| Crystal | Symmetry | System | Functional | Remark | Result |
|---|---|---|---|---|---|
| H2 adsorbate on the unpassivated Ta-terminated θ-TaN(0001) surface | - | coverage 1.12 per nm², reacted: split into 2 × H (on Ta), 1 H-H bond opened | rev-vdW-DF2 | the same calculation in r2SCAN+rVV10 missed its lab check; the surface is metastable, as it has a lower form | reactive chemisorption energy, gas-phase reference (negative = exothermic) -2.59 eV |
| gas-phase reaction AsH2(NHtBu) → AsH2(NH2) + Me2C=CH2 | - | - | PBE0-D3(BJ) | - | absolute value of the TS imaginary frequency 1181 1/cm; transition-state C-H bond length (bond being broken) 1.699 Å; transition-state N-C bond length (bond being broken) 1.615 Å; N-H distance of the forming bond at the TS 1.140 Å |
| EtCp adsorbed on Al/Co-terminated CoAl(110) | - | - | r2SCAN+rVV10//rev-vdW-DF2 | the same calculation in rev-vdW-DF2 missed its lab check; the slab's lower magnetic state isn't used | energy of formation from CH4(g) and H2(g) 6.33 eV |
| Si(001) 2×1 surface without co-adsorbates | - | reaction GaCl2* → GaCl* + Cl* (decomposition of an adsorbed fragment; the group's Cl moves to a surface Si atom that is three or more bonds from its site, and its Ga atom bonds to a surface Si atom that is two bonds from its site) at the two atoms of one dimer (Si-GaCl2 and Si-Cl), 2.36 nm² supercell | r2SCAN+rVV10 | not checked against measurements; a state with two lone dangling bonds may have a lower, spin-polarized form; the reference surface isn't in its lowest form | energy of reaction -0.83 eV |
| unsupported (100) thin film of β-phase (C2/m) Ga2O3 with a thickness of 6 cation layers | - | 2×1 slab supercell, top and bottom each binding 4 HF per 35 Å² cell, (hkl) in the 12.2 × 3.0 × 5.8 Å setting | r2SCAN+rVV10 | not checked against measurements | mean effective coordination number CN_eff for cation plane 1 from the top surface and its counterpart from the bottom surface 4.7; mean effective coordination number CN_eff for cation plane 2 from the top surface and its counterpart from the bottom surface 4.9; mean effective coordination number CN_eff for cation plane 3 from the top surface and its counterpart from the bottom surface 4.9 |
| N2H4 on Ru(0001) precovered with 1.3 ethylbenzene molecules per nm² | - | 1.59 nm² cell, PhEt: ethylbenzene | optB88-vdW//rev-vdW-DF2 | the same calculation in rev-vdW-DF2 missed its lab check on clean surfaces; the clean surface's cell may differ in width | change in adsorbate binding energy from the clean surface (positive = weakened, negative = strengthened) 0.38 eV |
| low-density amorphous InGaZnO4 (4.75 g/cm³) | - | Ga atom (bonded to 4 O; 3.97 Å from the defect) at an O vacancy holding two H (charge 0; as two H on metals; the missing O was bonded to 2 In and 1 Ga; nearest metals Ga at 1.7 Å, In at 2.0 Å, In at 2.4 Å, Ga at 3.3 Å and Zn at 3.8 Å) | HSE06 on r2SCAN geometries | such values missed their lab check; a learned potential made the glass | ⁷¹Ga QCC (C_Q) 18.9 MHz |
| CoSi2 | Fm-3m, No. 225 | random distribution of cobalt vacancies, 17% of Co sites, equivalent to 5.8 per 100 total lattice sites | PBEsol | - | root-mean-square displacement of atoms from their ideal lattice positions 0.08 Å; largest principal strain against the perfect crystal at equal volume (in any cell, uncertain by up to 2 points) 0.3 % |
| gaseous Hf(NEt2)3⁺ | - | rearranged, cation of: tris(diethylamido)hafnium | ωB97M-V//ωB97X-D3(BJ) | - | spin multiplicity of the ground state 1 |
| In-Ga-Zn oxide (amorphous, 2:1:1 metal atomic ratio) | - | Ga atom (neighbours O at 1.86 and 1.88 Å; H at 1.78 Å; nearest metal Zn at 2.97 Å; 1.78 Å from the defect) with the most spin in its sphere at an O vacancy holding one H (charge 0; as H on metal; the missing O was bonded to 1 In, 1 Ga and 1 Zn; nearest metals Zn at 2.0 Å, Ga at 2.2 Å, In at 2.2 Å, Ga at 3.0 Å and Zn at 3.5 Å) | LAK on r2SCAN geometries | a learned potential made the glass; the structure isn't a minimum in HSE06; it may ionize in a larger cell; this form is never the stable one in HSE06 | spin-up minus spin-down s-electron count in the atomic PAW sphere 0.149 electrons; atomic p spin population (PAW sphere) 0.112 electrons; d-orbital spin population in the atom's PAW sphere 0.002 electrons |
| the gas-phase dissociative ionization e⁻ + AsMe2(NCO) → AsMe(NCO) + CH3⁺ + 2 e⁻ | - | - | r2SCAN-D4//ωB97X-D3(BJ) | not checked against measurements | thermochemical onset at 0 K 12.62 eV |
| tetragonal (P4mm) KNbO3(001) sandwiched between short-circuited Ag(001) electrodes | - | 16 cation planes thick, ending in NbO2 below and KO above, fcc Ag strained to fit the film, abrupt single-domain model, polarized toward the top interface | spin-polarized r2SCAN+rVV10 on geometries relaxed without spin | the same calculation in HSE06 missed its lab check; sensitive to the k-mesh; carriers spilled into the film in r2SCAN+rVV10, so barriers and fields reflect a pinned band edge, not the interface | electron barrier height for polarization directed away from the interface -0.60 eV; electron Schottky barrier height with polarization pointing toward the interface 0.64 eV; depth of the valence-band maximum below the electrode Fermi level (P away from the interface) 2.59 eV; hole Schottky barrier height with polarization pointing toward the interface 1.35 eV |
| the reaction SiH2* → SiH* + H* on Si-terminated IrSi(011) (axes b < a < c) | - | - | RPBE//rev-vdW-DF2 | not checked against measurements | ΔE of reaction with adsorbates at infinite separation -0.07 eV |
| polar orthorhombic (Pca21) Hf0.5Zr0.5O2 with Y on 6.25% of the cation sites and compensating vacancies on 1.56% of the O sites | - | no applied stress, Hf15Zr15Y2O63 quasirandom supercell (one configuration), homogeneous reversal via polar-spacer layer interchange | r2SCAN+rVV10 | not checked against measurements | energy barrier for polarization reversal 48.5 meV per formula unit; energy of the switched state referenced to the as-built state, dopants staying on the same sites 16.9 meV per formula unit; spontaneous polarisation along c, taken as half the switched charge 48.5 μC/cm2 |
| a Si dangling bond (backed by three N) near the interface of Si3N4 on the polar faces of GaN | - | 5.1 Å into the amorphous Si3N4 from interface 2, the N face, (000-1), of GaN against Si3N4, total charge 0, reaction: among the atoms of Si-H + NH3, a step that breaks Si-H, Si-H and N-H and forms Si-H, Si-H and H-N | RPBE | one path at one site in one model; a more direct path may be much lower; not checked against measurements | forward reaction barrier 1.96 eV; reverse activation energy 1.96 eV |
| gas-phase reaction Al(dmap)Cl2 → Al(CH3NCH2CH(CH3)O)Cl2 + CH3 | - | dmap: 1-dimethylamino-2-propoxide | a collision-limit estimate on PBE0-D3(BJ) with Lindemann falloff | not checked against measurements | log10 of the upper-bound first-order rate constant (s⁻¹) at 300 °C under 100 Pa of N2 -8.9 |
| GaN | - | substitutional Ir impurity at the Ga site (IrGa), overall spin moment 2 μB when the defect charge is 0, 3 μB when it is -1 | HSE06 | - | (−/0) level relative to the valence band maximum 2.57 eV; (−/0) level's depth below the conduction band minimum 0.64 eV |
| zinc-blende Si0.5Ge0.5 | F-43m, No. 216 | Zn interstitial (Zn_i), ordered alloy, total magnetic moment 0 μB for q = +2 and 1 μB for q = +1 | DD-r2SCAN | - | (+/2+) level relative to the valence band maximum 0.08 eV; (+/2+) level's depth below the conduction band minimum 1.01 eV |
| wurtzite GaN with Sc on 4.17% of the cation sites | - | stress-free, one quasi-random Ga46Sc2N48 cell, lowest unconstrained path found for polarization reversal in 48 formula units | HSE06 on r2SCAN+rVV10 geometries | - | theoretical band gap Eg (at the transition state) 3.15 eV |
| second transition state in the aqueous cleavage of the Ge-O bond of Ge(OH)F2-OGe(OH)3 (a cluster model of GeO2) by acid hydrolysis with H3O⁺ | - | 3 further explicit waters, etchant at 1 mol/L, associative path; at this point: Ge-O forms | B3LYP-D4/C-PCM | - | internuclear distance of the scissile Ge–O bond to the leaving group 1.802 Å; absolute value of the imaginary frequency 61 1/cm; r(Ge–O, forming) 2.527 Å; entering group–reaction centre–leaving group angle 77 deg |
| boron–chlorine neutral-atom pair in isolation | - | lowest state found, E(AB) − E(A) − E(B) | scalar-relativistic LDA | not checked against measurements | interatomic potential at 0.7 Å 99.51 eV; interatomic potential at 0.8 Å 62.33 eV; interatomic potential at 0.9 Å 36.15 eV; interatomic potential at 1 Å 19.02 eV; interatomic potential at 1.1 Å 8.279 eV; interatomic potential at 1.2 Å 1.735 eV |
| CoSi | P213, No. 198 | substitutional Mo impurity at the Co site (MoCo) | r2SCAN + defect scattering theory | not checked against measurements; only the initial slope, as a whole at.% may add far less | Δρ0/c in the dilute limit 712 μΩ cm per at.% |
| OH⁻ attack on a GeH(SiH3)2-SiH3 cluster representing SiGe with Ge–Si bond rupture in aqueous medium | - | explicit solvation by 3 extra waters, 1 molar etchant, direct channel, not via an adduct | PBE0-D3(BJ)/SMD//B3LYP-D4 | this method missed its lab check | relative Gibbs energy of the pre-reactive complex (25 °C, separated reactants as zero) 31.6 kJ mol⁻¹; ΔG(INT) relative to isolated reactants (bond cleaved, new group on central atom, T = 25 °C) 117.2 kJ mol⁻¹; free energy of the hydrogen-transfer transition state TS2 with respect to the isolated reactants at 25 °C 124.8 kJ mol⁻¹; relative Gibbs energy of the post-reaction complex (25 °C, separated reactants as zero) 49.3 kJ mol⁻¹ |
| reaction Ru(Me-amd)2* → Ru(Me-amd)* + Me-amd* on Ru/Si-terminated CsCl-type RuSi(110) | - | Me-amd: N,N'-dimethylacetamidinate | harmonic transition-state theory on rev-vdW-DF2 | this method missed its lab check on barriers; the barrier may be far too high, as the path may not begin at the reactant's lowest pose | base-10 logarithm of the forward reaction rate constant in s⁻¹ at 200 °C 2.4; base-10 logarithm of the forward reaction rate constant in s⁻¹ at 300 °C 4.5; base-10 logarithm of the forward reaction rate constant in s⁻¹ at 400 °C 5.9; common logarithm of the rate constant of the back reaction in s⁻¹ per site, at 300 °C and unit coverages 8.5 |
| amorphous hydrogenated silicon carbide (a-SiC:H) containing 42 at.% hydrogen (Si40C44H60 model) | - | reaction Si-Si + H2O → Si-OH + H-Si of one molecule with one Si-Si bond, at one 2.4 Å bond picked as typical, with the attacked Si bonded to 1 H, 1 C and 2 Si, and the leaving Si to 3 C and 1 Si at angles of 89°, 111° and 119° to the bond, with the molecule beside it, before it reacts | r2SCAN+rVV10 | the glass is a bond-switching model | Bader charge on the attacked Si atom 1.04 e; net Bader charge on the departing Si 2.19 e; Bader charge of the oxygen from the molecule -1.26 e; transferred-H Bader charge 0.60 e |
| clean C54-TiSi2(001) slab | - | Co atom (bonded to 7 C, and to Si and Ti of the surface) of intact adsorbed CoCp(CO)2, surface coverage 0.64 nm⁻² | r2SCAN ΔSCF on r2SCAN+rVV10 geometries | its lab check passed, but had no case like this; the thin slab distorts; the surface is metastable, as it has a lower form; its calibration, in a metal, may not carry over; at best metastable, as a reacted form is lower; a bond of the surface opens; less sure for a transition metal in a compound | Fermi-referenced Co 2p3/2 XPS binding energy calibrated to a single measured peak 779.43 eV |
| the gas-phase reaction AlMe2Cl(thf) → AlMe2Cl + THF | - | thf: tetrahydrofuran | a collision-limit estimate on r2SCAN-D4//PBE0-D3(BJ) | not checked against measurements | upper-bound log10 k(p→∞) at 200 °C, with k in s⁻¹ 6.4; upper-bound log10 k(p→∞) at 300 °C, with k in s⁻¹ 8.5; upper-bound log10 k(p→∞) at 400 °C, with k in s⁻¹ 10.0 |
| O vacancy with added 2 F near the interface of orthorhombic Hf0.5Zr0.5O2(100) on amorphous SiO2 | - | 0.3 Å beyond interface 1, inside orthorhombic Hf0.5Zr0.5O2 | HSE06 | one site in one model; not checked against measurements | passivation reaction energy (negative if exothermic) exchanging atoms with F2 molecules (Fermi level at mid-gap of orthorhombic Hf0.5Zr0.5O2) -6.73 eV; passivation reaction energy (negative if exothermic) from 2 HF, releasing H2 (Fermi level at mid-gap of orthorhombic Hf0.5Zr0.5O2) -0.92 eV |
| one Ag atom on a free-standing h-BN monolayer with a four-atom vacancy (one B atom plus its three nearest neighbors removed) | - | - | rev-vdW-DF2 on r2SCAN+rVV10 geometries | not checked against measurements; leaving the opening costs more | activation energy for penetration of the sheet from the site where it lands 0.11 eV |
| a free-standing (112) film of 8 cation layers cut from tetragonal (P42/nmc) Hf0.5Zr0.5O2 | - | indexed on a 3.6 × 3.6 × 5.2 Å cell, Hf and Zr in alternate planes, at +1.5% biaxial strain, bare | one-shot HSE06 on r2SCAN+rVV10 orbitals and geometries | not checked against measurements; it may have no barrier to the lower form; only metastable; the k-mesh can miss a band edge | electron affinity measured from the bulk EC to the mean of the two surface vacuum levels 1.90 eV |
| NH2O⁻-induced Ge–Ge cleavage of GeH2(GeH3)-GeH3 in water (cluster model for Ge) | - | explicit solvation by 3 extra waters, 1 molar etchant, direct channel, not via an adduct | ωB97M-V/C-PCM//B3LYP-D4 | this method missed its lab check | relative Gibbs energy of the pre-reactive complex (25 °C, separated reactants as zero) 35.6 kJ mol⁻¹; ΔG(INT) relative to isolated reactants (bond cleaved, new group on central atom, T = 25 °C) 75.8 kJ mol⁻¹; free energy of the hydrogen-transfer transition state TS2 with respect to the isolated reactants at 25 °C 113.5 kJ mol⁻¹; relative Gibbs energy of the post-reaction complex (25 °C, separated reactants as zero) 38.2 kJ mol⁻¹ |
| gaseous OsO3F2 | - | name: difluorotrioxoosmium | B2GP-PLYP-D3(BJ)//ωB97X-D3(BJ) | not checked against measurements; the double hybrid and the other functionals disagree | VIE 15.09 eV |